Formula	Space group	System	experimental value	Theory	Remark	Formation energy per atom [eV atom⁻¹]
ScYSi2O7	C2, No. 5	-	-	r²SCAN	-	-3.48
SrZrO3	P4mm, No. 99	-	SrZrO3 (Pnma): formation enthalpy -1767.3 kJ/mol (298 K)	r²SCAN	-	-3.60
Y3Sc4N7	C2/m, No. 12	C2/m-ordered, unlike-pair fraction 48%	-	LAK	doubtful: it includes the strain energy of another functional's geometry	-1.96
VSnS2Se2	P3m1	-	-	rev-vdW-DF2	-	-0.55
Ge2ZrTiO6	Amm2	-	-	MACE-MPA-0 (machine-learned potential)	-	-2.37
Sn2C5Si	R3m	-	-	PET-OMAD-S (machine-learned potential)	-	1.04
TiCoCu2	Pmmm, No. 47	-	-	MACE-MPA-0 (machine-learned potential)	-	0.00
Pt4Si3Ge	Pm, No. 6	-	-	PET-OMAD-S (machine-learned potential)	-	-0.68
CaB3C3	R3m, No. 160	-	-	PBE	doubtful: it includes the strain energy of another functional's geometry	-0.01
LiInI4	P-3m1	-	-	MACE-MPA-0 (machine-learned potential)	doubtful: it includes the strain energy of another functional's geometry	-0.68
MnNi2CoB2	Cm	-	-	PBEsol	-	-0.30
InGa2Sb3	P3m1	-	-	PET-OMAD-S+D3(BJ) (machine-learned potential)	-	-0.02
Na2PbNP	P4/mmm, No. 123	-	-	RPBE+D3	doubtful: it includes the strain energy of another functional's geometry	0.33
In3Ag5O4	P2, No. 3	-	-	PBE	-	-0.27
CdZn3O4	P3m1, No. 156	-	-	PW91	-	-1.48
KAgN2O4	Cm	-	-	SevenNet-l3i5+D3(BJ) (machine-learned potential)	-	-0.60
SrBi2	Cmcm, No. 63	-	-	r²SCAN	-	-0.70
HgMg2S2Se	Imm2, No. 44	-	-	SevenNet-0+D3(BJ) (machine-learned potential)	-	-1.00
CdSnO2	P4mm, No. 99	-	-	vdW-DF-cx	doubtful: it relaxed to a cell whose proportions differ from the given one's by over 8%	-1.10
AgTe	Pnma	-	-	PW91	doubtful: it includes the strain energy of another functional's geometry	-0.04
Ge2BiGaTe5	R3m, No. 160	-	-	rev-vdW-DF2	-	-0.14
MgCdZn2S4	P3m1, No. 156	P3m1-ordered, unlike-pair fraction 10%	-	PBEsol	-	-0.89
InGaSeTe	Ima2	-	-	PBE	-	-0.39
NbGe2	Pnma, No. 62	-	NbGe2 (P6222): formation enthalpy -20.8 kcal/mol (298 K)	MACE-MPA-0 (machine-learned potential)	-	-0.29
Ta5Fe2Co3C5	Pmmn, No. 59	-	-	PBE	-	-0.15
TiTaGeSi3	C222, No. 21	-	-	PET-OMat-S (machine-learned potential)	-	-0.45
Ga3PAs2	P3m1, No. 156	-	-	PBEsol	-	-0.34
Mg2Cd3Te5	Imm2, No. 44	-	-	PBEsol	-	-0.55
Mg4Zn3O7	C2/m	C2/m order with 43% unlike pairs	-	PBE+D3	doubtful: it includes the strain energy of another functional's geometry	-2.14
V6AlSb	Pm-3, No. 200	-	-	LDA	doubtful: it includes the strain energy of another functional's geometry	-0.15
AgMg2OH3	P4/mmm, No. 123	-	-	PBEsol	-	-0.55
PtNiCu2	R-3m, No. 166	-	-	PBEsol	-	-0.02